First-principles data

With rev-vdW-DF2, we obtain for AlH2I* → AlH2* + I* on Al/Cu-terminated θ-CuAl2(101) (remark: the saddle has no imaginary mode on a rigid slab) a TS Al···I distance (bond cleavage) of 3.58 Å, a net adsorbate charge at the transition state from Bader analysis of -0.26 e and a ZPE(TS) − ZPE(reactant state) of -0.03 eV. Calculations on the AlClI2* → AlClI* + I* step on Al-terminated D0₂₃-ZrAl3(110) with rev-vdW-DF2 (remark: the saddle is mainly another motion than the bond's breaking) yield a TS Al···I distance (bond cleavage) of 2.88 Å, an imaginary frequency of the transition state (magnitude, rigid slab) of 11 cm^-1, a net adsorbate charge at the transition state from Bader analysis of -1.21 e and a ZPE(TS) − ZPE(reactant state) of 0.00 eV. With rev-vdW-DF2, we obtain for dissociation of adsorbed Al(CH2CHCH2)I into Al(CH2CHCH2)* and I* on Al-terminated Ni2Al3(10-11) a TS Al···I distance (bond cleavage) of 4.00 Å, an imaginary frequency of the transition state (magnitude, rigid slab) of 12 cm^-1, a net adsorbate charge at the transition state from Bader analysis of -1.80 e and a ZPE(TS) − ZPE(reactant state) of -0.01 eV.